DFT results

| compound | space group | system | theory | remark | result |
|---|---|---|---|---|---|
| disilicon carbide (Si₂C) | P3m1, No. 156 | - | LDA | - | cell volume per atom 12.3 A^3/atom |
| polar orthorhombic zirconia | - | ε_biax = +1% in the (001) plane, all other strains zero | PBE | - | hole effective mass m_h* harmonically averaged over directions 1.880 m₀; E(ε) − E(0) 3.123 meV atom⁻¹; half-trace of the in-plane stress tensor (compression negative) 4.137 GPa |
| Al₂In₃N₂Sb₃ | Imm2, No. 44 | - | PBE | - | average DOS within approximately ±0.2 eV of the Fermi level 0.336 states/eV per atom |
| VSiC₂ | P3m1, No. 156 | - | r2SCAN | - | average DOS within approximately ±0.2 eV of the Fermi level 0.269 states/eV per atom; mean Fermi velocity ⟨v_F⟩ 2.127 10⁵ m/s; degree of spin polarisation around E_F 91.01 %; largest local spin magnetic moment μ_spin 0.788 μB |
| CdSnSe₂ | - | freestanding sheet, uniaxial strain of +3% parallel to the shortest primitive vector | r²SCAN+D3(BJ) | doubtful | E_vac − E_CBM 4.17 eV |
| AlB5N6 | Amm2 | - | MACE-MPA-0+D3(BJ) (machine-learned potential) | - | ΔE_f -1.09 eV/atom |
| ScSbTe₂Se | - | freestanding sheet | r2SCAN | - | mean nearest-neighbour distance 2.857 Å; thickness t measured between outermost atomic centres 6.876 Å; a-axis lattice constant 4.151 Å; mean Sc-site bond distance (CN = 6) 2.864 Å |
| CaCd2As2 | P-3m1 | -1.5% biaxial strain in the (0001) plane, other dimensions held | PBE | - | calculated energy band gap 0.27 eV |
| TiOHCl | Pmm2, No. 25 | -1.6% (001) biaxial strain | PBEsol | - | maximum first-shell bond length around hydrogen 0.996 Å; ε_⊥ (normal to the (001) plane) 0.790 % |
| Co₃Ti₃Ge₂Si | P6̄2m, No. 189 | +1% (0001) biaxial strain | PBE | doubtful: the average over energy may be far from the value at the Fermi level itself, and can even change the other way | average DOS within approximately ±0.2 eV of the Fermi level 0.872 states/eV per atom |
| Cu₂ZrSc | Pm, No. 6 | - | r2SCAN | doubtful: it includes the strain energy of another functional's geometry | ΔE_f -0.20 eV/atom |
| NbTaN | P31m, No. 157 | - | r2SCAN | - | average DOS within approximately ±0.2 eV of the Fermi level 0.340 states/eV per atom |